Simulation summary

According to HSE06-D3(BJ)//r²SCAN+rVV10, the etch step (*O)3SiF + HF(g) + H2O(g) → (*O)2SiF2 + *OH + H2O(g) (HF breaking the Si-O back bond, with H2O as the proton's relay) on fluorine-covered α-cristobalite SiO2(101) at 4.9 F atoms/nm² (cell area 1.63 nm²) (remark: not checked against measurements) has a pre-reaction coadsorption energy of the two molecules (negative values indicate binding) of -0.82 eV, a net energy change from isolated reactants to isolated products of 0.20 eV, an energy of the separated products relative to the separated reactants for the best site found of -0.25 eV and an adsorbed product complex energy with respect to the isolated reactants of -0.39 eV.
According to HSE06-D3(BJ)//r²SCAN+rVV10 with a CCSD(T) cluster correction, the etch step (*Si)2(*SiH)Si(OH) + HF(g) + H2O(g) → (*Si)(*SiH)SiF(OH) + *SiH + H2O(g) (HF breaking the Si-Si back bond, with H2O as the proton's relay) on Si(100)-(2×1) with mixed OH/H termination, one OH and one H on every dimer, all OH on a common side of the row (1.18 nm² supercell) (remark: not checked against measurements) has a ΔEco-ads of the two molecules prior to reaction (negative means binding) of -1.27 eV, an energy of reaction between the separated reactants and the separated products of -0.87 eV, a final-state energy before desorption, relative to the separated reactants of -1.39 eV and an E_des of the gaseous product of 0.52 eV.
At the r²SCAN+rVV10 level, the etch step (*N)SiF3 + HF(g) + HF(g) → *NH + HF(g) + SiF4(g) (HF breaking the last Si-N back bond, with a second HF as the proton's relay; once the site has reacted with 2 HF) on amorphous Si3N4 with F and NH surface densities of 4.3 and 4.3 nm⁻², respectively (Si site with initial Si-F bond lengths of 1.57, 1.57 and 1.58 Å and Si-N of 1.68 Å, cleavage of the 1.68 Å bond, 1.16 nm² surface cell) (remark: not checked against measurements; a lower adsorbed state, with the proton already passed, may exist; one patch of a glass that a learned potential made; one site of one small amorphous model; the reference surface relaxed to a lower form; the surface is metastable, as it has a lower form) shows a pre-reaction coadsorption energy of the two molecules (negative values indicate binding) of -1.07 eV.
According to r²SCAN+rVV10, the etch step (*Ge)2(*GeH)Ge(SH) + HF(g) + HF(g) → (*Ge)2(*GeH)GeF + HF(g) + H2S(g) (HF replacing SH, with a second HF as the proton's relay) on Ge(100)-(2×1), with one SH and one H on each dimer, and every SH on the same side of the row (at a site where one Ge atom starts bonded to S at 2.26, Ge at 2.45, Ge at 2.46, Ge at 2.50 Å, 1.28 nm² cell) (remark: not checked against measurements) has a ΔEco-ads of the two molecules prior to reaction (negative means binding) of -0.91 eV, an energy of reaction between the separated reactants and the separated products of 0.12 eV, a final-state energy before desorption, relative to the separated reactants of -0.63 eV and a total desorption energy of both gaseous products of 0.76 eV.